Formula & Symmetry & Case & Method & Remark & Result \\
\hline
Cu & Fm-3m & Ag on Cu's site & optB86b-vdW on r2SCAN geometries & not checked against measurements & solution energy (against bulk Ag) 0.46 eV \\
additional magnesium atom in the amorphous Ta36Si14N50 matrix & - & relaxed from the largest voids, mean over sites & DFT (r2SCAN) & not checked against measurements; a learned potential made the glass; the glass settled further at some sites & solution energy (against bulk Mg) -0.83 eV \\
additional bismuth atom in the amorphous Ta36Si14N50 matrix & - & relaxed from the largest voids, mean over sites & RPBE on r2SCAN geometries & not checked against measurements; a learned potential made the glass; the glass settled further at some sites & solution energy (against bulk Bi) 2.46 eV \\
TiO2 in the amorphous state & - & one Ar atom, at one cell's lowest site, centred 2.34 Å from the nearest atom of the undisturbed glass, closest contact Ar to O 2.63 Å & PBE0-D3(BJ) on r2SCAN+rVV10 geometries & not checked against measurements; a learned potential made the glass & solution energy (from the free gas, negative if bound) 1.04 eV \\
Cu interstitial in a-SiOCN with 11% H & - & charge -1, Fermi level at mid-gap, mean over cells' lowest sites & DD-PBE0 on r2SCAN geometries & not checked against measurements; the glass is a bond-switching model & solution energy (against a free Cu atom) -0.62 eV \\
Ti3SiC2 & P63/mmc & Al_i center & optB86b-vdW on r2SCAN geometries & not checked against measurements; a lower, disordered structure isn't counted; it pushes an atom of Si off its site & solution energy (against bulk Al) 1.62 eV \\
TiN & Fm-3m & Al on N's site & optB86b-vdW on r2SCAN geometries & not checked against measurements & solution energy (against bulk Al and N2) 8.74 eV \\
a-BN (sp²) & - & one Ne atom, at one cell's lowest site, centred 3.11 Å from the nearest atom of the undisturbed glass, closest contact Ne to B 3.11 Å & r2SCAN on r2SCAN+rVV10 geometries & not checked against measurements; the glass is a bond-switching model & solution energy (from the free gas, negative if bound) -0.08 eV \\
NiSi & Pnma & one F atom captured by the Ni monovacancy, F next to 2 Si, including the vacancy's formation, F taken from F2 gas, removed Ni referred to the pure element & r2SCAN+rVV10 on rescaled r2SCAN geometries & not checked against measurements & solution energy (without zero-point energy) 0.75 eV; solution energy (with zero-point energy from r2SCAN) 0.77 eV \\
OSG (SiCOH) with one methyl group per Si atom (modeled as Si22C22O33H66) & - & one CO molecule, at one cell's lowest site, centred 2.07 Å from the nearest atom of the undisturbed glass, closest contact O to H 2.52 Å & r2SCAN+rVV10 & not checked against measurements; the glass is a bond-switching model & solution energy (from the free gas, negative if bound) -0.20 eV; zero-point correction to the solution energy 0.03 eV \\
additional iridium atom in the amorphous Ru50Zr50 matrix & - & relaxed from the largest voids, mean over sites & PBEsol on r2SCAN geometries & not checked against measurements; a learned potential made the glass & solution energy (against bulk Ir) -0.87 eV; solution energy at the easiest hop's saddle (against bulk Ir) 0.35 eV \\
additional lithium atom in the amorphous GeO2 matrix & - & charge +1, Fermi level at mid-gap, mean over cells' lowest sites & PBEsol on r2SCAN geometries & not checked against measurements; a learned potential made the glass & solution energy (against bulk Li) -3.36 eV; solution energy (against a free Li atom) -5.04 eV \\